Formula; Case; Method; Remark; Result
clean Ru(0001) surface; "reaction Hf(NMe2)4 → C8H23HfN4* + H* (by C-H scission; Hf(NMe2)4 = tetrakis(dimethylamido)hafnium) at a full inhibitor layer of butanal (bound by butanal → C4H7O* + ½ H2; 3.8 per nm²), 1.57 nm² surface unit cell, gas-phase pressure of 10 Pa"; transition-state theory on rev-vdW-DF2//r2SCAN+rVV10; "not checked against measurements; a product has no bond to the surface, and might desorb; with estimated vibrations"; log10 of the backward rate constant (s⁻¹) at 250 °C 7.7
a-SiO₂ slab with 4.1 surface OH per nm²; "reaction O-H* + Hf(NMe2)4 → O-Hf(NMe2)3* + HNMe2 (Hf(NMe2)4 = tetrakis(dimethylamido)hafnium) at a full inhibitor layer of 2,2,6,6-tetramethyl-3,5-heptanedione (enol) (bound by Hthd + OH* → C11H19O2* + H2O; 1.4 per nm²), less one molecule per cell,, 1.45 nm² surface unit cell, gas-phase pressure of 10 Pa"; transition-state theory on r2SCAN+rVV10; "not checked against measurements; from a constrained structure, not a true saddle; one patch of a glass that a learned potential made; other bonds change too; the slab has a lower form; with estimated vibrations"; log10 of the backward rate constant (s⁻¹) at 250 °C -11.3
clean W(110) surface; "reaction MoOF4 → MoF4* + O* at a full inhibitor layer of acetic acid (bound by AcOH → C2H3O2* + ½ H2; 7.4 per nm²), 1.48 nm² surface unit cell, gas-phase pressure of 10 Pa"; transition-state theory on r2SCAN+rVV10; "not checked against measurements; each molecule is taken to wait as the bound ion; from a constrained structure, not a true saddle; the inhibitors move aside, over an unknown barrier; with estimated vibrations"; log10 of the backward rate constant (s⁻¹) at 400 °C -1.7
a-HfO₂ slab with 6.7 surface OH per nm²; "reaction Zr(NMe2)4 → ZrC8H24N4(H)* (in which the surface's O-H bond parts, with what it took from the surface in brackets; Zr(NMe2)4 = tetrakis(dimethylamido)zirconium), 1.19 nm² surface unit cell, gas-phase pressure of 10 Pa"; transition-state theory on rev-vdW-DF2//r2SCAN+rVV10; "this method missed its lab check on sticking probabilities; from a constrained structure, not a true saddle; one patch of a glass that a learned potential made; with estimated vibrations"; "log10 of the backward rate constant (s⁻¹) at 250 °C 6.8; log10 of the forward turnover frequency in s⁻¹ at 250 °C, neglecting the reverse reaction 4.1"
clean TiN(100); "reaction [C4H10O3Si]H* + MoCl5 → [C4H10O3Si]MoCl4* + HCl at a full inhibitor layer of butyltrihydroxysilane (bound by Si(nBu)(OH)3 → SiC4H11O3* + ½ H2; 5.6 per nm²), less one molecule per cell,, 1.78 nm² surface unit cell, gas-phase pressure of 10 Pa"; transition-state theory on rev-vdW-DF2//r2SCAN+rVV10; "not checked against measurements; with estimated vibrations"; "log10 of the backward rate constant (s⁻¹) at 400 °C 9.5; log10 of the reactive sticking coefficient at 400 °C -12.4"
clean Mo(110) surface; "reaction MoO2Cl2 → MoO2Cl* + Cl* at a full inhibitor layer of ethanethiol (bound by EtSH → C2H5S* + ½ H2; 5.9 per nm²), less one molecule per cell,, 1.54 nm² surface unit cell, gas-phase pressure of 10 Pa"; transition-state theory on rev-vdW-DF2//r2SCAN+rVV10; "not checked against measurements; from a constrained structure, not a true saddle; the rate leaves out the wait in a deeper state, so may be far too fast; the top may be a constrained point on the way into the layer; with estimated vibrations"; "log10 of the backward rate constant (s⁻¹) at 400 °C -5.1; log10 of the reactive sticking coefficient at 400 °C -0.2"
amorphous Al2O3 with 7.2 F per nm²; reaction HfCl4 → HfCl3* + Cl*, 1.11 nm² cell, gas at 10 Pa; transition-state theory on HSE06-D3(BJ)//r2SCAN+rVV10; "r2SCAN+rVV10 missed its lab check on sticking probabilities; an unconfirmed saddle; one patch of a glass that a learned potential made; the slab has a lower form; with estimated vibrations"; log10 of the backward rate constant (s⁻¹) at 250 °C 6.3
clean Cu(111) surface; "reaction HfCp(NMe2)3 → C11H22HfN3* + H* (by C-H scission; HfCp(NMe2)3 = (cyclopentadienyl)tris(dimethylamido)hafnium) at a full inhibitor layer of benzenethiol (bound by PhSH → C6H5S* + ½ H2; 5.4 per nm²), less one molecule per cell,, 1.48 nm² surface unit cell, gas-phase pressure of 10 Pa"; transition-state theory on optB88-vdW//r2SCAN+rVV10; "not checked against measurements; a higher saddle may lie on the way; a product has no bond to the surface, and might desorb; a surface atom is drawn up, over an unknown barrier; an unconfirmed saddle; with estimated vibrations"; log10 of the backward rate constant (s⁻¹) at 250 °C 0.5